Simulation summary

Q: What does RPBE give for a single Mn adatom at a densely packed step edge of Cu(100) (remark: the same calculation in r2SCAN+rVV10 missed its lab check on metal adatoms)?
A: The step-foot adsorption energy, E_ads = E(slab+atom) − E(slab) − E(atom) is -2.601 eV.

Q: What does r2SCAN+rVV10 give for a single Rh adatom at an Ag-substituted B-type step of Rh(111), with every second edge atom replaced by Ag (remark: this method missed its lab check on metal adatoms; the adatom is metastable, as it's lower once it enters or rearranges the surface; the slab's magnetism may be an artefact; the added element's arrangement is assumed)?
A: The step-foot adsorption energy, E_ads = E(slab+atom) − E(slab) − E(atom) is -5.022 eV.

Task: estimate the RPBE result for a single Ru adatom at a densely packed step edge of Ir(100) (remark: the same calculation in r2SCAN+rVV10 missed its lab check on metal adatoms; functionals disagree on its spin).
Answer: step-foot adsorption energy, E_ads = E(slab+atom) − E(slab) − E(atom) -5.648 eV

Task: estimate the PBEsol result for a single adatom of Ru at a step of type A (square microfacet) on Ru(0001), its edge row having Al in every third site (remark: the same calculation in r2SCAN+rVV10 missed its lab check on metal adatoms; the added element's arrangement is assumed).
Answer: step-foot adsorption energy, E_ads = E(slab+atom) − E(slab) − E(atom) -7.400 eV